First-principles data

| compound | space group | method | volume [Å³/atom] |
|---|---|---|---|
| ScTa2Fe3 | P4/mmm | DFT (r2SCAN) | 14.7 |